Calculated properties

the gas-phase ion-pair formation e⁻ + RuO2I2 → RuO2I⁻ + I⁺ + e⁻ by r²SCAN-D4//ωB97X-D3(BJ) (remark: not checked against measurements; includes a large, rough spin-orbit shift) → thermochemical threshold at 0 K 9.02 eV
Mo in the symmetric tilt Σ3(111)/[1$\bar{1}$0] GB of fcc Cu, on a Cu site at a distance of 2.1 Å from the grain boundary plane, 1 solute atom per 0.66 nm² of boundary by r²SCAN (remark: this method missed its lab check) → dopant or impurity segregation energy, bulk Cu substitutional site as zero (negative if trapped) -0.02 eV
Ru(cymene)(tmm) adsorbed on Ru(0001) precovered with 7.5 O per nm², 1.59 nm² cell, cymene: p-cymene, tmm: trimethylenemethane by rev-vdW-DF2 → net charge of the adsorbed species by Bader analysis 0.46 e, work function shift upon adsorption -1.97 eV, largest harmonic frequency of the adsorbed species 3132 1/cm
free-standing θ-Al$_2$O$_3$(100) slab (C2/m) with 3 cation layers, indices based on a 11.8 × 2.9 × 5.6 Å unit cell, bare surfaces by r²SCAN+rVV10 (remark: not checked against measurements) → interlayer separation Δz between cation planes 1 and 2 (plane 1 on the higher-vacuum-level side) 2.961 Å, interlayer separation Δz between cation planes 2 and 3 (plane 1 on the higher-vacuum-level side) 2.844 Å